DFT-HSE06 predicts that W on Al's site in amorphous MgAl2O4 (remark: this method missed its lab check; a learned potential made the glass) has a 1σ site-to-site variation in the vertical trap level above EV, charge state change +3 to +2 of 0.38 eV, a 1σ site-to-site variation in the vertical trap level above EV, charge state change +2 to +3 of 0.24 eV, a 1σ site-to-site variation in the vertical trap level above EV, charge state change +2 to +1 of 0.26 eV, a 1σ site-to-site variation in the vertical trap level above EV, charge state change +1 to +2 of 0.31 eV, a 1σ site-to-site variation in the vertical trap level above EV, charge state change 0 to +1 of 0.45 eV and a 1σ site-to-site variation in the vertical trap level above EV, charge state change -1 to 0 of 0.28 eV.

r²SCAN+rVV10 predicts that amorphous Zr0.87Hf0.13Ox (remark: a learned potential made the glass) has a k_min(300 K) in the Cahill-Pohl model of 1.0 W/m·K, a high-temperature minimum thermal conductivity (Cahill model) of 1.2 W/m·K, a longitudinal speed of sound of 5.74 km/s and a shear wave velocity of 2.90 km/s.

DFT-r2SCAN gives a tellurium-for-silicon substitution in amorphous Si–N–O (40 at.% Si, 40 at.% N and 20 at.% O) (average over substitution sites, Fermi energy at Ev, relative to trigonal tellurium and elemental silicon) (remark: the same calculation in HSE06 failed its lab check in oxides; a learned potential made the glass) a formation energy E^f[X^q] at q = +2 of 6.84 eV, a formation energy E^f[X^q] at q = +1 of 6.11 eV, a formation energy E^f[X^q] at q = 0 of 5.96 eV and a formation energy E^f[X^q] at q = -1 of 8.36 eV.

r²SCAN+rVV10 gives amorphous Hf0.76Al0.24O1.88 (remark: a learned potential made the glass) a k_min(300 K) in the Cahill-Pohl model of 0.96 W/m·K, a high-temperature minimum thermal conductivity (Cahill model) of 1.1 W/m·K, a longitudinal speed of sound of 4.94 km/s and a shear wave velocity of 2.63 km/s.

r²SCAN+rVV10 predicts that amorphous As0.29Se0.71 (remark: a learned potential made the glass; its conductivities tend to be high) has a k_min(300 K) in the Cahill-Pohl model of 0.25 W/m·K, a high-temperature minimum thermal conductivity (Cahill model) of 0.25 W/m·K, a longitudinal speed of sound of 2.10 km/s and a shear wave velocity of 1.12 km/s.

r²SCAN+rVV10 predicts that amorphous Hf0.52Zr0.31Si0.17O2 (remark: a learned potential made the glass; this method failed its lab check; its conductivities tend to be low) has an Allen-Feldman thermal conductivity at 300 K of 0.798 W/m·K and a thermal diffusivity κ/(ρc) at 300 K of 0.332 mm²/s.

r²SCAN+rVV10 predicts that amorphous Zn73Mg20In7 oxide (remark: a learned potential made the glass) has a mass density of 5.110 g/cm^3, a Young's modulus of elasticity of 93.193 GPa, a ⟨CN_cation⟩ of 4.187, an average distance between bonded atoms of 1.995 Å and a formation energy of -1.794 eV per atom.

DFT-r2SCAN gives amorphous Si61Y24Ta8Ti7 oxide (remark: a learned potential made the glass) a formation energy of -3.119 eV per atom.

DFT-r2SCAN gives amorphous Ti0.79Pb0.21O1.79 (remark: a learned potential made the glass) a static dielectric constant of 30.368.

r²SCAN+rVV10 gives amorphous LaHfOxNy (La:Hf = 56:44, O:N = 87:13) (remark: a learned potential made the glass; this method failed its lab check; its conductivities tend to be low) an Allen–Feldman thermal conductivity κAF at T = 600 K of 0.821 W/m·K.

DFT-HSE06 gives Bi on Zr's site in amorphous ZrSiO4 (remark: this method missed its lab check; a learned potential made the glass) a 1σ site-to-site variation in the vertical trap level above EV, charge state change +1 to 0 of 0.32 eV, a 1σ site-to-site variation in the vertical trap level above EV, charge state change 0 to +1 of 0.24 eV, a 1σ site-to-site variation in the vertical trap level above EV, charge state change 0 to -1 of 0.30 eV, a 1σ site-to-site variation in the vertical trap level above EV, charge state change -1 to 0 of 0.05 eV and a 1σ site-to-site variation in the vertical trap level above EV, charge state change -2 to -1 of 0.40 eV.

DFT-HSE06 predicts that interstitial N in amorphous La2Hf2O7 (remark: this method failed its lab check; a learned potential made the glass) has a std. dev. of the 0/-3 charge transition level (above VBM, over sites) of 0.24 eV.

r²SCAN+rVV10 predicts that amorphous (Ta₂O₅)₀.₅₀₈(ZrO₂)₀.₄₁₃(Al₂O₃)₀.₀₇₉ (remark: a learned potential made the glass) has a cv (harmonic, 100 K) of 0.139 J g⁻¹ K⁻¹, a cv (harmonic, 150 K) of 0.208 J g⁻¹ K⁻¹, a cv (harmonic, 200 K) of 0.263 J g⁻¹ K⁻¹, a cv (harmonic, 250 K) of 0.304 J g⁻¹ K⁻¹, a cv (harmonic, 300 K) of 0.335 J g⁻¹ K⁻¹ and a cv (harmonic, 400 K) of 0.376 J g⁻¹ K⁻¹.

DFT-r2SCAN predicts that amorphous Ge0.17As0.08Te0.3Se0.45 (remark: a learned potential made the glass) has a static dielectric constant of 13.231.

r²SCAN+rVV10 gives amorphous Ge0.38As0.21Se0.41 (remark: a learned potential made the glass; this method failed its lab check; its conductivities tend to be low) an Allen-Feldman thermal conductivity at 300 K of 0.188 W/m·K and a thermal diffusivity κ/(ρc) at 300 K of 0.127 mm²/s.

r²SCAN+rVV10 gives amorphous Ga32In24Sn24Zn20 oxide (remark: a learned potential made the glass) a cv (harmonic, 100 K) of 0.182 J g⁻¹ K⁻¹, a cv (harmonic, 150 K) of 0.267 J g⁻¹ K⁻¹, a cv (harmonic, 200 K) of 0.332 J g⁻¹ K⁻¹, a cv (harmonic, 250 K) of 0.381 J g⁻¹ K⁻¹, a cv (harmonic, 300 K) of 0.416 J g⁻¹ K⁻¹ and a cv (harmonic, 400 K) of 0.461 J g⁻¹ K⁻¹.